Calculated properties

Compound & Case & Functional & Remark & Adsorption energy of the reacted state relative to the gas-phase molecule (negative if exothermic) [eV] \\
\hline
CH₂ adsorption on Si(100)-2×1 with a single Cl on each atom of every dimer & coverage 0.85 per nm², reacted: its C on 2 Si, inserted into a surface bond, and in the surface 1 Si-Si bond opened & rev-vdW-DF2//r2SCAN+rVV10 & not checked against measurements; other products may be lower & -4.84 \\
SiCl₄ on am-SiO₂ with a surface Si-CH₃ concentration of 4.1×10¹⁴ cm⁻² & coverage 0.69 per nm², reacted: split into SiCl3 (on O) and Cl (on Si), 1 Si-Cl bond opened & RPBE-D3//r2SCAN+rVV10 & not checked against measurements; one small patch, and a learned potential made the glass; other products may be lower & -1.48 \\
MgCp2 adsorbed on bare RuAl(110) & coverage 1.00 per nm², reacted: split into MgC5H5 (on Al and Ru) and C5H5 (on Ru), 5 Mg-C bonds opened & vdW-DF2 & the same calculation in r2SCAN+rVV10 missed its lab check; other products may be lower & -1.34 \\
N atom adsorbed on the amorphous Al₂O₃ surface at 7.2 OH/nm² & coverage 0.90 per nm², reacted: NH (with H from the surface, on O) & rev-vdW-DF2//r2SCAN+rVV10 & not checked against measurements; one small patch, and a learned potential made the glass; the surface is metastable, as it has a lower form; other products may be lower & -2.56 \\
HfCp(NMe2)3 adsorbed on hydroxylated anatase TiO2(001), with 4.7 terminal OH per nm² & coverage 0.78 per nm², reacted: HfC11H24N3 (with H from the surface, on O) & rev-vdW-DF2//r2SCAN+rVV10 & not checked against measurements; the real surface's reconstruction is left out; other products may be lower & -1.56 \\
HfCp2Cl2 adsorbed on hydroxylated monoclinic ZrO2(-111), with 4.5 bridging OH per nm² & coverage 0.75 per nm², reacted: split into HfC10H10Cl (on O) and Cl (on Zr), 1 Hf-Cl bond opened & rev-vdW-DF2//r2SCAN+rVV10 & not checked against measurements; other products may be lower & -1.63 \\
Hf(OMe)4 adsorbed on Si0.5Ge0.5(100)-(2×1), with one H on each dimer atom & coverage 0.82 per nm², reacted: its Hf on 1 Ge, 1 of its O on 1 Si, inserted into a surface bond, and in the surface 1 Ge-Si bond opened & ωB97M-V//r2SCAN+rVV10 & not checked against measurements; one random arrangement of the alloy; counts from the monomer, though the vapour can be largely dimers; other products may be lower & -0.73 \\
InMe3 adsorbed on fluorinated monoclinic HfO2(-111), with 18.3 F per nm² & coverage 0.76 per nm², reacted: split into InC2H6 (on F) and CH3 (on Hf), 1 In-C bond opened & RPBE-D3//r2SCAN+rVV10 & not checked against measurements; the surface is metastable, as it has a lower form; other products may be lower & -1.84 \\
Br₂/Ge(100) adsorption system, bare p(2×2) substrate with buckled dimers & coverage 0.78 per nm², reacted: split into 2 × Br (on Ge), 1 Br-Br bond opened & r2SCAN+rVV10 & this method missed its lab check; other products may be lower & -4.05 \\
TiCl₄ on a (2×1)-O overlayer at threefold hollows on Mo(110), θ_O = 1/2 ML & coverage 0.89 per nm², reacted: split into TiCl2 (on Mo and O) and 2 × Cl (on Mo), 2 Ti-Cl bonds opened & r2SCAN+rVV10 & not checked against measurements; other products may be lower & -3.24 \\
In(NMe2)3 adsorbed on hydroxylated β-Ga2O3(010), with 5.8 terminal OH and 5.8 bridging OH per nm² & coverage 0.73 per nm², reacted: InC6H20N3 (with H2 from the surface, on O) & ωB97M-V//r2SCAN+rVV10 & not checked against measurements; counts from the monomer, though the vapour can be largely dimers; other products may be lower & -3.74 \\
C₂H₂ on H-covered Ru(0001) (θ_H = 1 ML, fcc hollows) & coverage 0.99 per nm², reacted: C2H3 (with H from the surface, on Ru) & rev-vdW-DF2 & not checked against measurements; other products may be lower & -1.83 \\
WCl6 adsorbed on bare W(110) & coverage 0.88 per nm², reacted: split into WCl4 (on W) and 2 × Cl (on W), 2 W-Cl bonds opened & vdW-DF2 & the same calculation in r2SCAN+rVV10 missed its lab check & -5.95 \\